* Co2Mo3NiSi3 (space group P3m1, #156): hybrid DFT (HSE06) mean atomic volume 13.9 Å3/atom